Q: What does r²SCAN give for I substituting for S (site 2 of 3) in Cd5S3Te2 in R3m (1 in 12) (remark: doubtful)?
A: The substitution energy is 1.1 eV.